DFT results

Ag₃CuSTe (I2₁3), (110) facet
functional: r²SCAN+rVV10
ionization potential: 5.04 eV

B4 MgSe, (101̄0) facet
functional: r2SCAN meta-GGA
ionization potential: 6.42 eV

BNO4 (P21/c), (100) surface
functional: r²SCAN+rVV10
ionization potential: 8.07 eV

Rb₃SbTe₄ (Pnma), (010) facet
functional: r²SCAN+rVV10
ionization potential: 4.21 eV

cubic SrF2 (Fm-3m), (111) surface
functional: r2SCAN meta-GGA
ionization potential: 8.10 eV
experimental value: SrF2 (Fm-3m): ionisation energy = 10.96 eV (printed as work function, counted from valence band top)

Pb₃SnTe₄ (P4/mmm), (110) facet
functional: r²SCAN+rVV10
ionization potential: 4.53 eV

O₂Te (Pnma), (001) facet
functional: r²SCAN+D4
ionization potential: 6.78 eV

GeS₂ (Ibam), (110) facet
functional: r2SCAN meta-GGA
ionization potential: 6.66 eV

CdF₄Na₄O (P4/nmm), (001) facet
functional: r2SCAN meta-GGA
ionization potential: 3.81 eV

Ca2TeBr2 (P-3m1), (0001) surface
functional: r²SCAN+rVV10
ionization potential: 6.03 eV

Sb₂SnTe₄ (R3̄m), (0001) facet
functional: r²SCAN+rVV10
ionization potential: 5.07 eV

Al₂O₇Si₂ (P1̄), (010) facet
functional: r2SCAN meta-GGA
ionization potential: 7.92 eV